DFT results

Formula	Symmetry	Case	Theory	Remark	Result
monoclinic Sn2Cd2P3Sb	C2, No. 5	Si substituting for P (Si_P) (site 2 of 2), 1 of 12 replaced	DFT-HSE06	-	computed largest energy gap near the Fermi level 0.543 eV; computed HOMO-LUMO energy gap ΔEHL 0.000 eV
monoclinic ZnCdSiO4	P2/m, No. 10	-	SevenNet-0+D3(BJ) (machine-learned potential)	-	compression modulus 177 GPa
tetragonal VGe2	I4/mmm, No. 139	(100) surface, 6.5 Å thick layer	WC	doubtful: it includes the strain energy of another functional's geometry	surface energy γ 1.96 J/m^2
YCuO3	Pbcm	Hg substituting for Cu, 1 in 8	r2SCAN+rVV10	-	total magnetic moment per cell 1 μ_B; largest single-site spin moment (m_max) 0.231 μ_B
geikielite (TiMgO3)	-	Au substituting for Mg (Au_Mg), 1 of 8 replaced	r2SCAN+D3(BJ)	-	total magnetic moment per cell 1 μ_B; largest single-site spin moment (m_max) 0.496 μ_B
rhombohedral Zr2Mg3	R-3m, No. 166	Nb substituting for Zr (Nb_Zr), 1 of 14 replaced	DFT-HSE06	-	near-Fermi-level density of states (DOS, window half-width ≈ 0.4 eV) 0.546 states/eV per atom
monoclinic Rh2BaSi2	P21/c, No. 14	(010) surface, 6.6 Å thick layer	DFT-r2SCAN	-	surface energy γ 1.32 J/m^2
trigonal ZrHfCN	P3m1, No. 156	(11-20) surface, 4.8 Å thick layer	DFT-HSE06	-	computed band gap 0.00 eV
tetragonal NiPtCo2Fe4	P4/mmm, No. 123	neutral vacancy on the Ni sublattice (V_Ni), 32-atom supercell, elemental reference states	DFT-r2SCAN	doubtful: it includes the strain energy of another functional's geometry	E_form 1.81 eV
monoclinic Zn5HgSeTe5	Cm, No. 8	-	DFT-HSE06	-	computed largest energy gap near the Fermi level 1.439 eV; computed HOMO-LUMO energy gap ΔEHL 1.439 eV
tetragonal FeGaN2	P-4m2, No. 115	-	DFT-r2SCAN	doubtful: the cell and its end members may not have kept one structure	mixing enthalpy with respect to F-43m GaN and F-43m FeN 321.0 meV/atom
cubic GaPtGe	F-43m, No. 216	(110) surface, 6.3 Å thick layer	v2-sregTM	doubtful	work function φ 4.69 eV
triclinic AuMnO3	P-1, No. 2	H substituting for O (H_O) (next to 1 Au and 2 Mn), 1 of 18 replaced	DFT-PBEsol	not the ground state; doubtful: the moment doesn't fit the electron count, so bands are partly filled on this k-mesh	total magnetic moment per cell 21.2 μ_B; largest single-site spin moment (m_max) 3.193 μ_B
rhombohedral Bi2ScCa	R-3m, No. 166	(10-10) surface, 12.2 Å thick layer	DFT-r2SCAN	-	nearest-neighbor distance averaged over all atoms 2.985 Å; slab thickness between the outermost nuclei 10.96 Å; shortest interatomic distance 2.767 Å
Pt2Hf	-	(101) film, thickness ≈ 13 Å, indexed as {301} in the underlying tetragonal cell	DFT-HSE06	-	near-Fermi-level density of states (DOS, window half-width ≈ 0.2 eV) 0.324 states/eV per atom
tetragonal BiCu3Se4	I-42m, No. 121	W substituting for Bi (W_Bi), 1 of 4 replaced	GAM	doubtful: it includes the strain energy of another functional's geometry	substitutional energy 1.07 eV
orthorhombic GaZn2La	Pmma, No. 51	-	BEEF-vdW	-	computed band gap 0.00 eV
tetragonal ZnPt9V2	P4/mmm, No. 123	-	N12	-	near-Fermi-level density of states (DOS, window half-width ≈ 0.4 eV) 0.927 states/eV per atom; spin polarisation in the vicinity of the Fermi level 36.52 %; largest single-site spin moment (m_max) 0.821 μ_B
monoclinic SnMnSe4	C2/m, No. 12	sheet, thickness of 2 layers	DFT-r2SCAN	-	computed band gap 0.00 eV
Co2Pt4CuAl	Cm	(010) surface, 5.4 Å film	DFT-r2SCAN	-	magnetic moment per atom 0.55 Bohr magnetons per atom
In4RbI5	-	(100) film, ~11 Å thick ({310} of the parent cubic lattice), outermost In replaced by Tl	DFT (LDA)	-	electron affinity χ 2.79 eV
monoclinic MnCaCsCl6	C2, No. 5	(100) surface, 6.9 Å thick layer	PBEsol+DMFT	-	highest long-lived on-site d-electron moment in the paramagnetic (PM) phase 4.052 μ_B; maximum equal-time d-shell moment 4.140 μ_B
Co3RuCu2Al6	I4mm	-	DFT-r2SCAN	doubtful: the average over energy may be far from the value at the Fermi level itself, and can even change the other way	near-Fermi-level density of states (DOS, window half-width ≈ 0.4 eV) 0.344 states/eV per atom
hexagonal MoZnN2	P63/mmc, No. 194	(11-20) surface, 5.8 Å thick layer	r2SCAN+rVV10	-	computed band gap 0.21 eV